Crystal	System	Theory	Remark	Formation energy at the electrode's Fermi level (against O2 molecules) [eV]	Scavenging energy to move this site's O into the electrode (negative if favourable) (between the electrode's inner atoms) [eV]	Scavenging energy to move this site's O into the electrode (negative if favourable) (in a vacancy of C that the electrode already has) [eV]	Energy to move this site's O to the nearer interface (negative if favourable) [eV]
V_O in a Ti3AlC(001)/a-HfO2/Ti3AlC(001) stack	4-fold Hf-coordinated site in a-HfO2, 7.0 Å from the electrode's outermost plane at interface 1, 7.2×10¹³ cm⁻²	HSE	one site in one model; includes a false magnetism of the electrode; not checked against measurements	6.09	1.87	0.51	1.37